Task: estimate the r2SCAN result for SrRu2O6 in P-31m (-0.75% biaxial strain in the (11-20) plane).
Answer: out-of-plane strain ε⊥ for the (11-20) orientation 0.700 %